Computed values

When an orthorhombic GeS(001)/cubic InP(110) heterostructure is calculated with r2SCAN+rVV10 with HSE06 band edges, the hole barrier from GeS into InP is 0.304 eV and the electron barrier from InP into GeS is 0.611 eV.